| compound | symmetry | functional | result |
|---|---|---|---|
| NbPt9In2 | P4/mmm | r2SCAN | magnitude of the In quadrupole coupling constant 25.2 MHz; highest In NQR frequency 4.20 MHz |
| CaNiGeSi | Cmcm | r2SCAN | magnitude of the Ni quadrupole coupling constant 5.81 MHz; highest Ni NQR frequency 3.17 MHz; Ge-site V_zz 4.34 ×10²¹ V/m²; Ge-site field-gradient asymmetry parameter 0.58; magnitude of the Ge quadrupole coupling constant 20.5 MHz; highest Ge NQR frequency 3.33 MHz |
| CuMgGe2O6 | C2/c | r²SCAN+U | magnitude of the Mg quadrupole coupling constant 4.16 MHz; highest Mg NQR frequency 1.17 MHz; Ge-site V_zz -9.53 ×10²¹ V/m²; Ge-site field-gradient asymmetry parameter 0.34; magnitude of the Ge quadrupole coupling constant 45.2 MHz; highest Ge NQR frequency 7.46 MHz |
| chromium boride (CrB3) | R-3m | r2SCAN | magnitude of the B quadrupole coupling constant 0.924 MHz; highest B NQR frequency 0.464 MHz |
| ScNiZn | Cmcm | r2SCAN | magnitude of the Ni quadrupole coupling constant 5.36 MHz; highest Ni NQR frequency 2.68 MHz; Zn-site V_zz 7.07 ×10²¹ V/m²; Zn-site field-gradient asymmetry parameter 0.53; magnitude of the Zn quadrupole coupling constant 20.8 MHz; highest Zn NQR frequency 5.96 MHz |
| BaLa2Co3O9 | P-3 | r²SCAN+U | magnitude of the La quadrupole coupling constant 9.75 MHz; highest La NQR frequency 2.03 MHz |
| potassium palladium sulfide (K2PdS2) | Immm | r2SCAN | magnitude of the S quadrupole coupling constant 16.0 MHz; highest S NQR frequency 8.15 MHz |
| scandium manganese cobalt phosphide (ScMnCoP2) | I-4m2 | r2SCAN | magnitude of the Mn quadrupole coupling constant 0.891 MHz; highest Mn NQR frequency 0.267 MHz; Co-site V_zz -0.56 ×10²¹ V/m²; Co-site field-gradient asymmetry parameter 0.00; magnitude of the Co quadrupole coupling constant 5.64 MHz; highest Co NQR frequency 1.21 MHz |
| TiCo6Sn6 intermetallic | P6/mmm | r2SCAN | magnitude of the Co quadrupole coupling constant 57.4 MHz; highest Co NQR frequency 11.9 MHz |
| LaAu3Al2 | Cmmm | r2SCAN | magnitude of the Al quadrupole coupling constant 2.89 MHz; highest Al NQR frequency 0.836 MHz |
| HfVSi | P4/nmm | r2SCAN | magnitude of the V quadrupole coupling constant 0.364 MHz; highest V NQR frequency 0.078 MHz; Si-site V_zz -0.48 ×10²¹ V/m²; Si-site field-gradient asymmetry parameter 0.00 |
| Sc2HfZn6 intermetallic | P6/mmm | r2SCAN | magnitude of the Hf quadrupole coupling constant 1992 MHz; highest Hf NQR frequency 427 MHz; Zn-site V_zz 6.61 ×10²¹ V/m²; Zn-site field-gradient asymmetry parameter 0.32; magnitude of the Zn quadrupole coupling constant 19.5 MHz; highest Zn NQR frequency 5.74 MHz |
| CsReF6 | R-3 | r2SCAN | magnitude of the Re quadrupole coupling constant 1509 MHz; highest Re NQR frequency 452 MHz; F-site V_zz 11.6 ×10²¹ V/m²; F-site field-gradient asymmetry parameter 0.09 |
| V3Ir4Al8 intermetallic | Pm-3m | r2SCAN | magnitude of the Al quadrupole coupling constant 6.33 MHz; highest Al NQR frequency 1.90 MHz |
| magnesium nickel fluoride (MgNiF6) | R-3m | r²SCAN+U+rVV10 | magnitude of the Ni quadrupole coupling constant 8.48 MHz; highest Ni NQR frequency 4.24 MHz; F-site V_zz 20.8 ×10²¹ V/m²; F-site field-gradient asymmetry parameter 0.32 |
| C8H8Cl2CoN2S2 | C2/c | r²SCAN+rVV10 | magnitude of the Co quadrupole coupling constant 54.9 MHz; highest Co NQR frequency 10.7 MHz; S-site V_zz 17.6 ×10²¹ V/m²; S-site field-gradient asymmetry parameter 0.48; magnitude of the S quadrupole coupling constant 29.6 MHz; highest S NQR frequency 15.4 MHz |
| CrCo2Ni5 | Pbam | r2SCAN | magnitude of the Co quadrupole coupling constant 47.5 MHz; highest Co NQR frequency 10.1 MHz |
| V2RuN | R3m | r2SCAN | magnitude of the N quadrupole coupling constant 0.228 MHz; highest N NQR frequency 0.171 MHz |
| Sr2MgCu2 intermetallic | Immm | r2SCAN | magnitude of the Mg quadrupole coupling constant 5.05 MHz; highest Mg NQR frequency 1.41 MHz; Cu-site V_zz -3.00 ×10²¹ V/m²; Cu-site field-gradient asymmetry parameter 0.97; magnitude of the Cu quadrupole coupling constant 15.9 MHz; highest Cu NQR frequency 9.13 MHz |
| cesium strontium bismuth oxide (CsSr2BiO5) | Immm | r2SCAN | magnitude of the Sr quadrupole coupling constant 33.0 MHz; highest Sr NQR frequency 5.49 MHz; Bi-site V_zz 32.1 ×10²¹ V/m²; Bi-site field-gradient asymmetry parameter 0.57; magnitude of the Bi quadrupole coupling constant 328 MHz; highest Bi NQR frequency 53.2 MHz |
| potassium manganese oxide (K3MnO4) | I-42m | r²SCAN+U | magnitude of the O quadrupole coupling constant 4.74 MHz; highest O NQR frequency 1.40 MHz |
| LiAlBr4 | P-42c | r²SCAN+rVV10 | magnitude of the Al quadrupole coupling constant 0.426 MHz; highest Al NQR frequency 0.122 MHz; Br-site V_zz 27.2 ×10²¹ V/m²; Br-site field-gradient asymmetry parameter 0.32; magnitude of the Br quadrupole coupling constant 203 MHz; highest Br NQR frequency 103 MHz |
| LaRuIn intermetallic | Pnma | r2SCAN | magnitude of the Ru quadrupole coupling constant 97.2 MHz; highest Ru NQR frequency 29.2 MHz; In-site V_zz -10.0 ×10²¹ V/m²; In-site field-gradient asymmetry parameter 0.23; magnitude of the In quadrupole coupling constant 187 MHz; highest In NQR frequency 31.0 MHz |
| La2PdGa10 | I4/mmm | r2SCAN | magnitude of the Pd quadrupole coupling constant 10.0 MHz; highest Pd NQR frequency 3.01 MHz |